Calculated properties

| compound | case | functional | remark | ΔBE(Zr 3d5/2) vs. the substrate peak [eV] |
|---|---|---|---|---|
| OH-terminated m-ZrO2(-111) (4.5 bridging OH nm⁻²) | surface Zr atom (bonded to 6 O, and to O of the adsorbate; 1.6 Å below the adsorbate-free surface's top heavy atom) beside intact adsorbed CO2, at a coverage of 0.75/nm² | PBEsol ΔSCF on r2SCAN+rVV10 geometries | its lab check passed, but had no case like this; a bond of the surface opens; less sure for a transition metal in a compound | 0.07 |